Ag5Al2(110) [I4/mmm] (4.3 Å thick film) was studied in HSEsol, where its calculated E_gap equals 0.00 eV.
MgCdZn2O4(100) [I-4m2] (4.4 Å thick film) was studied in HSE06, where its surface energy γ equals 0.57 J/m².
Fe3Pt4Cu [P4/mmm] was studied in LDA, where its density of states within about 0.4 eV of the Fermi energy equals 0.893 states/eV per atom, its spin polarisation of the electronic states near the Fermi level equals -11.11 % and its largest on-site spin moment equals 2.731 μ_B.
FeCu2In4 [Fmmm] was studied in PBEsol, where its volume per atom equals 17.7 A^3/atom.